Computed values

Sc2MnCuSn4 (Amm2) | SevenNet-l3i5 (machine-learned potential) | volume 21.0 Å³ per atom
trigonal Cd₃STe₂ (P3m1, No. 156) | M06-SX | theoretical band gap 1.01 eV
pyrochlore indium germanate, +2.4% strain along the [110] axis, no transverse cell relaxation | PET-OMat-S (machine-learned potential) | energy relative to the unstrained cell 5.328 meV/atom | uniaxial stress, positive in tension 6.201 GPa
orthorhombic intermetallic NiPdZn₁₀ (Imm2, No. 44), +2.25% strain along the [010] axis, no transverse cell relaxation | DFT (r2SCAN) | mean distance to the nearest neighbour 2.636 Å | shortest distance from Zn to its first shell of neighbours 2.625 Å | longest distance from Zn to its first shell of neighbours 2.805 Å